Simulation summary

V4AlGa5 (P1, no. 1); PBEsol; atomic volume 14.3 Å3/atom
SrCa4S5 (C2/m); PET-MAD-S 1.6 (machine-learned potential); ΔH_f -2.48 eV per atom
Co2Ni2Cu, (10-10) film, thickness t ≈ 8 Å (ordered-cell indices), Ir substitution at the outermost Ni sites; r2SCAN; total magnetic moment per atom 1.01 Bohr magnetons per atom
Ti2NbAl3 (Cmmm), (010) surface, 11.9 Å film; HSE06; E_vac − E_F 4.02 eV
MnFe5CoNi (Immm, no. 71), neutral point defect V(Ni), 32-atom supercell; r2SCAN; N(E) within ~0.4 eV of E_F 0.661 states/eV per atom; spin polarization near E_F -49.78 %; net spin magnetization integrated over the cell 77.57 Bohr magnetons; largest local spin magnetic moment μ_spin 3.193 Bohr magnetons
K5RbBr6 (Cm, no. 8); r2SCAN+D4; atomic volume 36.6 Å3/atom
Ti2CdC MAX phase, neutral point defect O(i), 32-atom supercell; HSE06; N(E) within ~0.4 eV of E_F 0.388 states/eV per atom
MgGa5 (C2/m, no. 12), (110) slab, slab thickness = 11.0 Å; PBEsol; calculated band gap E_g 0.00 eV
Rb2LiCrI6, (10-10) film, thickness t ≈ 14 Å (ordered-cell indices), Br substitution at the outermost I sites; r2SCAN; total magnetic moment per atom 0.30 Bohr magnetons per atom
InGa2PAs2 (Cm, no. 8), neutral point defect V(P), 36-atom supercell; r2SCAN; calculated maximum gap around the Fermi energy 0.341 eV; calculated occupied-unoccupied gap 0.000 eV
OsCl4 (Cmmm, no. 65), point defect Sb(Os), 1 out of 6; r2SCAN+D3(BJ); calculated occupied-unoccupied gap 0.000 eV
FeCo3Ni2 (P3m1, no. 156); r2SCAN; atomic volume 10.9 Å3/atom
Mo2P3 (P-6m2); r2SCAN; lattice constant a 3.313 Å; unit-cell edge length c 8.196 Å
TaPd9Ga2 (P4/mmm), neutral Pd vacancy (site 4 of 4), 48-atom cell; rev-vdW-DF2 (remark: doubtful: the cells may differ in a second way, such as a distortion that only some of them made, so their differences needn't come from the stated change); N(E) within ~0.4 eV of E_F 0.425 states/eV per atom
CoCu3Al6 (P3m1, no. 156), (11-20) slab, slab thickness = 6.1 Å; HISS; N(E) within ~0.2 eV of E_F 0.286 states/eV per atom
W2RuIr4Cu (P3m1), (11-20) surface, 4.1 Å film; r2SCAN+SOC; N(E) within ~0.2 eV of E_F 1.140 states/eV per atom